At the PBEsol level, tetragonal (P42/nmc) HfO2 with Se on 1.56% of the anion sites (stress-free, Hf32O63Se cell) (remark: the same calculation in r2SCAN+rVV10 missed its lab check; the tetragonal cell is distorted, and is tetragonal only on average; the cell is held, and may deform if free) shows an ε_r^S (static, mean) of 26.9, a smallest principal value of ε_r^S (static) of 17.4, a second-largest principal static permittivity at constant strain of 27.5 and a maximum principal static dielectric constant, strain-clamped of 36.0.

According to r2SCAN+rVV10, SiH3(NMe2) adsorbed on α-quartz SiO2(0001) with 9.7 F per nm² (adsorbed without dissociation, 0.70/nm²) has a Bader net charge on the adsorbed molecule or its fragments of 0.04 e and a vacuum level shift upon adsorption of -0.04 eV.

According to r2SCAN on r2SCAN+rVV10 geometries, a C atom (in a molecule with no bond to the surface; bonded to N and 3 C; one of 2 alike) of intact adsorbed W(NtBu)2(NMe2)2 on β-Si3N4(0001) termination carrying 6.0 NH2 + 6.0 NH per nm² (surface coverage 0.67 nm⁻²) has a ground-state Bader charge of C of 0.47 e, a net Bader charge of the core-ionized carbon atom, core-hole charge included of -0.65 e and a core-hole-induced increase in the adsorbate's Bader electron count (overestimates CT) of 0.05.

At the HSE06 level, a complex of Ge replacing Y and Al replacing Y in bixbyite yttrium oxide (charge 0, spin 1/2, on the Y site with 6 O at a mean 2.28 Å and the Y site with 6 O at a mean 2.28 Å, about C1 symmetry, nucleus: O with 1 Ge at 1.82 Å and 2 Y at 2.25 to 2.32 Å, 1.82 Å from the atom with the most spin) (remark: this charge is never the stable one) shows a Fermi contact hyperfine coupling a_iso of ¹⁷O of -44.7 MHz, an electron–nuclear dipolar coupling constant T for ¹⁷O (A∥ = A_iso + 2T) of -14.7 MHz, a C_Q(¹⁷O) of -5.44 MHz, a η_EFG of 0.33, a N↑ − N↓ in the atom's Voronoi cell of 0.088 electrons and a net s-electron spin within the atom's projector augmented-wave sphere of 0.006 electrons.

According to LAK on r2SCAN geometries, an In atom (neighbours O at 2.07, 2.12, 2.13, 2.15 and 2.19 Å; nearest metal Ga at 3.05 Å; 4.55 Å from the defect) at an O vacancy (charge +1; the missing O was bonded to 3 Ga; nearest metals Ga at 1.9 Å, Ga at 2.0 Å, Ga at 2.4 Å, Ga at 2.9 Å and In at 3.7 Å) in amorphous In-Ga mixed oxide with a molar In-to-Ga ratio of 1:5 (remark: a learned potential made the glass; this form is never the stable one in HSE06) has a s-channel spin population in the atom's projector augmented-wave sphere of 0.002 electrons, a p-orbital spin population in the atom's PAW sphere of 0.001 electrons and a d spin density integrated over the atom's PAW sphere of 0.001 electrons.

According to r2SCAN with HSE06 band edges, interstitial Ti in InAl3As4 [P-43m] (an ordered alloy) (remark: a lower state may be missing; a charge may not be stable; a further charge may be stable) has a highest thermodynamically stable charge state of 4 e.

At the HSE06 level, a complex of Ga replacing Al and Cl replacing O in sapphire (alumina) (charge 0, spin 1/2, about C1 symmetry, nucleus: Ga with 3 O at 1.90 to 2.03 Å and 1 Cl at 2.43 Å, part of the defect and with the most spin) (remark: this charge is never the stable one; the isotropic part lacks core polarization) shows a smallest-magnitude principal value of the ⁶⁹Ga hyperfine tensor of 8746 MHz, an intermediate-magnitude principal value of the ⁶⁹Ga hyperfine tensor of 8751 MHz and a ⁶⁹Ga principal hyperfine coupling constant (largest in magnitude) of 8767 MHz.

According to ωB97M-V/SMD//B3LYP-D4, the wet-etch step in which aqueous HF2⁻ breaks the Mo-O bond of the MoO3 cluster model MoO2(OH)-OMoO2OH (4 additional explicit H₂O, etchant at 1 mol L⁻¹, path starting with binding of the new group at the metal center) (remark: this method missed its lab check; includes the metal's uptake of water; the metal may hold too few waters; forms with a further bridge, which can be much lower, were left out) has a ΔE_elec of the reactant complex vs. separated reactants of -85.8 kJ/mol, an electronic energy of the first transition state (Mo-F bond formation) relative to the separated reactants of -78.2 kJ/mol, an electronic energy of the first intermediate (bond intact, new non-water ligand on the metal) relative to the separated reactants of -119.1 kJ/mol, a SCF energy of TS2 relative to the separated reactants, Mo-F bond making with H transfer of -92.6 kJ/mol, an IM2 electronic energy vs. isolated reactants (non-water ligand added to metal, target bond unbroken) of -130.2 kJ/mol and a ΔE_el of the H-transfer transition state TS3 vs. separated reactants of -107.4 kJ/mol.